[ωB97M-V/SMD//B3LYP-D4] water attack on cluster-modeled ZrO2 (Zr(OH)3-OZr(OH)3) with Zr-O bond rupture in aqueous solution, 3 further explicit waters, in pure water, hydrolysis (remark: this method missed its lab check; the metal has fewer neighbors than in many solids, so may react far more easily than its film; the metal may hold too few waters; ωB97M-V's barriers on metals are below measured ones; forms with a further bridge, which can be much lower, were left out): overall free-energy barrier ΔG‡ (25 °C, largest climb from the reactants or any earlier minimum) = 52.9 kJ/mol, log10 of the Eyring rate constant per bond (s⁻¹) in pure water at 25 °C = 3.5
[PBE0-D3(BJ)/SMD//B3LYP-D4] reaction of the HF2⁻ anion with Si(OH)3–Ge(SiH3)3 (model compound for SiGe) that cleaves the Si–Ge linkage in water, 3 further explicit waters, etchant at 1 mol/L, associative path (remark: this method missed its lab check; ωB97M-V's barriers for Ge and SiGe are far above those from measured etch rates): overall free-energy barrier ΔG‡ (25 °C, largest climb from the reactants or any earlier minimum) = 51.7 kJ/mol, log10 of the reaction rate per bond in 1/s from the Eyring equation at 25 °C with 1 M etchant = 3.7
[ωB97M-V/C-PCM//B3LYP-D4] reaction of the HF2⁻ anion with Sn(OH)2F–OSn(OH)3 (model compound for SnO2) that cleaves the Sn–O linkage in water, 3 further explicit waters, etchant at 1 mol/L, a path on which the metal first binds the new group (remark: this method missed its lab check; the metal has fewer neighbors than in many solids, so may react far more easily than its film; the metal may hold too few waters; ωB97M-V's barriers on metals are below measured ones; forms with a further bridge, which can be much lower, were left out): overall free-energy barrier ΔG‡ (25 °C, largest climb from the reactants or any earlier minimum) = 76.7 kJ/mol, log10 of the reaction rate per bond in 1/s from the Eyring equation at 25 °C with 1 M etchant = -0.6
[LC-ωPBE-D3(BJ)/SMD//B3LYP-D4] H2SO4-mediated Si–N bond cleavage in the SiF3-NHSiH3 cluster model of SiN_x in water, 3 further explicit waters, etchant at 1 mol/L, its parts already together, associative path (remark: this method missed its lab check; counts from a minimum that may not be reached; rough, as its top isn't a saddle; ωB97M-V's Si-N barriers are far below those from measured etch rates): activation free energy at 25 °C (largest rise from the reactants or any earlier minimum, on or off the pathway) = 62.0 kJ/mol, lg(k/s⁻¹) per bond from Eyring theory at 25 °C and c(preassociated etchant) = 1 mol/L = 1.9
[r2SCAN-D4/SMD//B3LYP-D4] H2O2 oxidation of the Si-Si bond in SiH3-SiH3, a cluster model of silicon, in water, 2 further explicit waters, etchant at 1 mol/L, multistep oxidation (remark: this method missed its lab check): overall free-energy barrier ΔG‡ (25 °C, largest climb from the reactants or any earlier minimum) = 115.3 kJ/mol, log10 of the reaction rate per bond in 1/s from the Eyring equation at 25 °C with 1 M etchant = -7.4
[LC-ωPBE-D3(BJ)/SMD//B3LYP-D4] reaction of the NH2O⁻ anion with GeH(OH)2–SiH3 (model compound for SiGe) that cleaves the Ge–Si linkage in water, 3 further explicit waters, etchant at 1 mol/L, associative path (remark: this method missed its lab check; ωB97M-V's barriers for Ge and SiGe are far above those from measured etch rates): overall free-energy barrier ΔG‡ (25 °C, largest climb from the reactants or any earlier minimum) = 102.1 kJ/mol, log10 of the reaction rate per bond in 1/s from the Eyring equation at 25 °C with 1 M etchant = -5.1
[ωB97M-V/C-PCM//B3LYP-D4] water attack on cluster-modeled SiGe (Si(GeH3)(OH)2-GeH3) with Si-Ge bond rupture in aqueous solution, 2 further explicit waters, in pure water, an alternative to the lowest path found, direct path with no adduct (remark: this method missed its lab check; ωB97M-V's barriers for Ge and SiGe are far above those from measured etch rates): overall free-energy barrier ΔG‡ (25 °C, largest climb from the reactants or any earlier minimum) = 89.3 kJ/mol
[ωB97M-V/SMD//B3LYP-D4] aqueous cleavage of the Si-Ge bond of SiH-Ge at a corner of a ten-atom cage cut from silicon and capped with H, as on a (111) face, with Si elsewhere (a cluster model of SiGe) by HF, 3 further explicit waters, etchant at 1 mol/L, an alternative to the lowest path found, direct path with no adduct (remark: this method missed its lab check; ωB97M-V's barriers for Ge and SiGe are far above those from measured etch rates): overall free-energy barrier ΔG‡ (25 °C, largest climb from the reactants or any earlier minimum) = 114.4 kJ/mol
[ωB97M-V/SMD//B3LYP-D4] acid-mediated (H3O⁺) hydrolytic scission of the Si–O bond in aqueous Si(OH)3-OTi(OH)3 (a molecular model of titanium silicate), 3 further explicit waters, etchant at 1 mol/L, an alternative to the lowest path found, associative path (remark: this method missed its lab check; the metal has fewer neighbors than in many solids, so may react far more easily than its film; the metal may hold too few waters; forms with a further bridge, which can be much lower, were left out): overall free-energy barrier ΔG‡ (25 °C, largest climb from the reactants or any earlier minimum) = 59.2 kJ/mol
[PBE0-D3(BJ)/SMD//B3LYP-D4] aqueous H2O2 with F⁻ oxidizing the Ge-Ge bond of the germanium model cluster Ge(OH)3-GeH3, 3 further explicit waters, etchant at 1 mol/L, its parts already together, multistep oxidation (remark: this method missed its lab check; ωB97M-V's barriers for Ge and SiGe are far above those from measured etch rates): overall free-energy barrier ΔG‡ (25 °C, largest climb from the reactants or any earlier minimum) = 98.9 kJ/mol, lg(k/s⁻¹) per bond from Eyring theory at 25 °C and c(preassociated etchant) = 1 mol/L = -4.5
[ωB97M-V/SMD//B3LYP-D4] rupture of the Si–N bond of Si(NHSiH3)2(NH2)-NHSiH3 (a molecular model of silicon nitride) by the HF2⁻ anion together with the NH4⁺ cation in water, 3 further explicit waters, etchant at 1 mol/L, its parts already together, associative path (remark: this method missed its lab check; probably overstates the barrier, as another protonated group would leave first; ωB97M-V's Si-N barriers are far below those from measured etch rates): overall free-energy barrier ΔG‡ (25 °C, largest climb from the reactants or any earlier minimum) = 47.4 kJ/mol, lg(k/s⁻¹) per bond from Eyring theory at 25 °C and c(preassociated etchant) = 1 mol/L = 4.5
[ωB97M-V/C-PCM//B3LYP-D4] Si-Si bond oxidation of SiH3-SiH3 (silicon cluster model) by HO2⁻ in aqueous solution, 6 further explicit waters, etchant at 1 mol/L, an alternative to the lowest path found, multistep oxidation (remark: this method missed its lab check): overall free-energy barrier ΔG‡ (25 °C, largest climb from the reactants or any earlier minimum) = 60.9 kJ/mol
[ωB97M-V/C-PCM//B3LYP-D4] HF2⁻-induced rupture of the Ge–Ge bond in the model germanium cluster Ge(GeH3)2(OH)-GeH3 in water with NH4⁺ present, 3 further explicit waters, etchant at 1 mol/L, its parts already together, an alternative to the lowest path found, associative path (remark: this method missed its lab check; rough, as a constrained structure stands in for a saddle; ωB97M-V's barriers for Ge and SiGe are far above those from measured etch rates): overall free-energy barrier ΔG‡ (25 °C, largest climb from the reactants or any earlier minimum) = 148.1 kJ/mol
[ωB97M-V/C-PCM//B3LYP-D4] Zr-O bond cleavage of the Zr silicate cluster model ZrF3-OSi(OH)3 by acid hydrolysis with H3O⁺ in water, 3 further explicit waters, etchant at 1 mol/L, hydrolysis (remark: this method missed its lab check; B3LYP-D4 and ωB97M-V disagree, so the saddle may be misplaced; the metal has fewer neighbors than in many solids, so may react far more easily than its film; the metal may hold too few waters; ωB97M-V's barriers on metals are below measured ones; forms with a further bridge, which can be much lower, were left out): overall free-energy barrier ΔG‡ (25 °C, largest climb from the reactants or any earlier minimum) = 0.0 kJ/mol, log10 of the reaction rate per bond in 1/s from the Eyring equation at 25 °C with 1 M etchant = 12.8
[ωB97M-V/SMD//B3LYP-D4] the aqueous cleavage of the Ge-Si bond of GeH2(OH)-SiH3 (a cluster model of SiGe) by HF with H3O⁺, 3 further explicit waters, etchant at 1 mol/L, its parts already together, direct path with no adduct (remark: this method missed its lab check; ωB97M-V's barriers for Ge and SiGe are far above those from measured etch rates): overall free-energy barrier ΔG‡ (25 °C, largest climb from the reactants or any earlier minimum) = 170.1 kJ/mol, lg(k/s⁻¹) per bond from Eyring theory at 25 °C and c(preassociated etchant) = 1 mol/L = -17.0
[r2SCAN-D4/SMD//B3LYP-D4] aqueous-phase Si–H bond scission in Si(OH)3-H by water (aided by H3PO4), 3 further explicit waters, etchant at 1 mol/L, associative path (remark: this method missed its lab check): overall free-energy barrier ΔG‡ (25 °C, largest climb from the reactants or any earlier minimum) = 79.9 kJ/mol, log10 of the reaction rate per bond in 1/s from the Eyring equation at 25 °C with 1 M etchant = -1.2
[PBE0-D3(BJ)/SMD//B3LYP-D4] the aqueous cleavage of the Ge-O bond of Ge(GeH3)3-OH (a cluster model of germanium) by HF2⁻, 3 further explicit waters, etchant at 1 mol/L, an alternative to the lowest path found, associative path (remark: this method missed its lab check; rough, as a constrained structure stands in for a saddle): overall free-energy barrier ΔG‡ (25 °C, largest climb from the reactants or any earlier minimum) = 56.3 kJ/mol
[ωB97M-V/C-PCM//B3LYP-D4] reaction of the HF2⁻ anion with Si(OSiH3)F2–OSiH3 (model compound for SiO2) that cleaves the Si–O linkage in water, no further explicit waters, etchant at 1 mol/L, associative path (remark: this method missed its lab check; with so few waters the barrier may be far off): overall free-energy barrier ΔG‡ (25 °C, largest climb from the reactants or any earlier minimum) = 69.5 kJ/mol, log10 of the reaction rate per bond in 1/s from the Eyring equation at 25 °C with 1 M etchant = 0.6
[PBE0-D3(BJ)/SMD//B3LYP-D4] aqueous acid attack by H3O⁺ on cluster-modeled AlN (AlCl2(H2O)-NHAl(OH)2(H2O)) with hydrolytic Al-N bond rupture, 3 further explicit waters, etchant at 1 mol/L, hydrolysis (remark: this method missed its lab check; the metal has fewer neighbors than in many solids, so may react far more easily than its film; the metal may hold too few waters; ωB97M-V's barriers on metals are below measured ones; forms with a further bridge, which can be much lower, were left out): overall free-energy barrier ΔG‡ (25 °C, largest climb from the reactants or any earlier minimum) = 55.2 kJ/mol, log10 of the reaction rate per bond in 1/s from the Eyring equation at 25 °C with 1 M etchant = 3.1
[DLPNO-CCSD(T)/CBS//B3LYP-D4 plus ωB97M-V/SMD solvation] the aqueous cleavage of the Si-C bond of SiF3-CH2Cl (a cluster model of a low-k film, as made or after a plasma) by water, 3 further explicit waters, in pure water, associative path (remark: this method missed its lab check): overall free-energy barrier ΔG‡ (25 °C, largest climb from the reactants or any earlier minimum) = 148.8 kJ/mol, log10 of the Eyring rate constant per bond (s⁻¹) in pure water at 25 °C = -13.3
[ωB97M-V/SMD//B3LYP-D4] Si–O bond cleavage in SiF3-OSn(OH)3 (tin silicate cluster model) by HF with H3O⁺ in aqueous solution, 3 further explicit waters, etchant at 1 mol/L, its parts already together, associative path (remark: this method missed its lab check; the metal has fewer neighbors than in many solids, so may react far more easily than its film; the metal may hold too few waters; forms with a further bridge, which can be much lower, were left out): overall free-energy barrier ΔG‡ (25 °C, largest climb from the reactants or any earlier minimum) = 30.5 kJ/mol, lg(k/s⁻¹) per bond from Eyring theory at 25 °C and c(preassociated etchant) = 1 mol/L = 7.5
[ωB97M-V/SMD//B3LYP-D4] Ge–Si bond cleavage in GeH(SiH3)(OH)-SiH3 (SiGe cluster model) by OH⁻ and N(CH3)4⁺ in aqueous solution, 3 further explicit waters, etchant at 1 mol/L, its parts already together, direct path with no adduct (remark: this method missed its lab check; ωB97M-V's barriers for Ge and SiGe are far above those from measured etch rates): overall free-energy barrier ΔG‡ (25 °C, largest climb from the reactants or any earlier minimum) = 80.6 kJ/mol, lg(k/s⁻¹) per bond from Eyring theory at 25 °C and c(preassociated etchant) = 1 mol/L = -1.3
[ωB97M-V/SMD//B3LYP-D4] edge-site Si(OH)-H Si-H oxidation on a ten-atom H-terminated silicon cage (Si(100) cluster model) by H2O2 with HF, aqueous, 3 further explicit waters, etchant at 1 mol/L, its parts already together, multistep oxidation (remark: this method missed its lab check): overall free-energy barrier ΔG‡ (25 °C, largest climb from the reactants or any earlier minimum) = 106.6 kJ/mol, lg(k/s⁻¹) per bond from Eyring theory at 25 °C and c(preassociated etchant) = 1 mol/L = -5.9
[ωB97M-V/SMD//B3LYP-D4] the aqueous cleavage of the Si-O bond of Si(OH)3-OSiH3 (a cluster model of SiO2) by H3PO4 with H3O⁺, 3 further explicit waters, etchant at 1 mol/L, its parts already together, an alternative to the lowest path found, associative path (remark: this method missed its lab check): overall free-energy barrier ΔG‡ (25 °C, largest climb from the reactants or any earlier minimum) = 80.2 kJ/mol